First-principles data

We ran r2SCAN on Cd2SeS (space group P3m1) and found that its r2SCAN electronic dielectric constant is 5.91.

When AgAl3As2Te2 (space group P-4m2) is calculated with r²SCAN+rVV10, the smallest principal value of the conduction-band effective mass tensor is 0.28 m₀, the effective electron mass m_n* in the direction of largest mass is 11.03 m₀, the splitting between the lowest and next conduction bands at the conduction band minimum is 0.47 eV, the minimum interband spacing to the next-higher band over near-edge electron states is 0.19 eV, the magnitude of the exchange splitting of the conduction band edge is 0.00 eV and the smallest principal effective mass of holes is 0.48 m₀.

We ran r2SCAN on Y2O2(O2) (space group C2/m) and found that its phonon thermal conductivity κ_ph in the direction where it is highest, from the Boltzmann equation with r2SCAN at 300 K is 18.71 W/(m·K).

When Sc6Co5(001) surface (space group Immm) is calculated with r2SCAN, the surface energy γ is 1.52 J/m².

We ran r²SCAN+rVV10 on BiSb3Te3 (space group R3m) (temperature: 300) and found that its four-phonon (4ph) share of scattering among the phonons responsible for heat transport at 300 K from the Peierls–Boltzmann equation in r2SCAN is 12.8 % and its thermal-conductivity-weighted median phonon mean free path at 300 K from r2SCAN BTE calculations is 11.5 nm.

When the (001) surface of NdZnBi2 (space group P4/nmm) is calculated with r²SCAN+rVV10, the surface energy γ is 0.51 J/m².

We ran r²SCAN+rVV10 on the (102) surface of CsSbSe2 (space group P21/c) and found that its surface energy γ is 0.27 J/m².

When Na2HgGeTe4(301) surface (space group I-4) is calculated with r2SCAN (remark: perhaps lowered by a distortion), the surface energy γ is 0.20 J/m².

When nickel orthotitanate (space group Fd-3m) is calculated with r2SCAN, the bulk modulus B is 200 GPa.

When B2 RhZn is calculated with r²SCAN, harmonic, the lowest zone-centre optical mode frequency calculated with r2SCAN (negative if imaginary) is 228 cm⁻¹, the highest q = 0 phonon frequency from the analytic part of the r2SCAN dynamical matrix is 228 cm⁻¹, the lowest phonon frequency at cell-doubling wave vectors from r2SCAN (negative values denote imaginary modes) is 65 cm⁻¹, the r2SCAN most negative phonon frequency (0 if no imaginary modes) is 0 cm⁻¹, the ω_max (r2SCAN) is 256 cm⁻¹ and the phonon DOS centroid (r2SCAN) is 169 cm⁻¹.

When MgZn2Se3 (space group Cc) is calculated with HSE06 with independent particles, the HSE06 high-frequency dielectric constant in the independent-particle approximation is 5.21 and the absorption coefficient α at λ = 248 nm from the HSE06 band structure is 44.20 per μm.

We ran r2SCAN on Ti2Nb5Mo4 (space group C2/m) and found that its width of the energy window where the principal components of Re ε differ in sign is 0.00 eV, its chroma is 3, its L* is 81.7, its color coordinate a* is 0.00, its colour coordinate b* is 3 and its minimum plasma frequency over polarization directions is 4.73 eV.

We ran linear response in r²SCAN on YZr2N3 (space group I4/mmm) and found that its λ_e-ph is 0.70.

We ran phonons at Γ and the response to a field (r²SCAN+rVV10) on Y3GaS6 (space group Cmc21) and found that its total (electronic + ionic) dielectric constant passed to AMSET is 12.5 and its effective polar-optical-phonon (POP) energy is 39 meV.

We ran r²SCAN+rVV10 on the (120) surface of Ba2ZnSb2 (space group Ibam) and found that its surface energy γ is 0.58 J/m².

We ran Boltzmann equation in r²SCAN on NaAgGa2O4 (space group Pc) (temperature: 300) and found that its direction-averaged lattice contribution to the thermal conductivity at 300 K from Boltzmann transport theory at the r2SCAN level is 3.05 W/(m·K), its κ_lat along the lowest-conductivity axis (T = 300 K, BTE, r²SCAN) is 2.68 W/(m·K), its anisotropy factor κ_lat(max)/κ_lat(min) at T = 300 K from the BTE with the r2SCAN meta-GGA is 1.24, its r2SCAN average phonon linewidth-to-frequency ratio at 300 K is 3.0 % and its off-diagonal share of κ_lat at 300 K with the r2SCAN meta-GGA is 10.79 %.

When the (100) surface of InGa3N4 (space group Pmn21) is calculated with r2SCAN, the surface energy γ is 1.78 J/m².

When Ag2HgGeO4 (space group Fmm2) is calculated with r2SCAN, the luminous transmittance in daylight (10 nm film) is 81 %, the Q_LSP (−ε′/ε″) at 633 nm is 0.00, the reflectivity at 633 nm is 15 %, the absolute reflectance anisotropy between polarizations at 633 nm is 1 points and the a* − b* is 1.7.

We ran r²SCAN, without spin-orbit coupling, averaged at 300 K, over all directions on aluminium arsenate (space group I-4) and found that its avg. m_h* is 15.80 m₀.

When NbVO4 (space group C2/m) is calculated with r²SCAN+U, the shear modulus of elasticity is 53 GPa and the Young's modulus (Y) is 143 GPa.

When La3BiO7 (space group Cmcm) is calculated with HSE06, with a core hole, the difference between the highest and lowest site-resolved oxygen 1s binding energies in HSE06 is 1.30 eV.

When Ba3Al2N4 (space group Pnna) is calculated with HSE06, the cell volume per atom is 17.6 Å3/atom.

We ran r²SCAN+rVV10 on AgIn5Se4S4 (space group P-42m) and found that its heat of formation is -0.64 eV/atom.

We ran Boltzmann equation in the hybrid HSE06 on CuSnF6 (space group P-1) and found that its off-diagonal share of the lattice thermal conductivity at 300 K in an HSE06 BTE calculation is 11.53 % and its HSE06 average phonon linewidth-to-frequency ratio at 300 K is 4.0 %.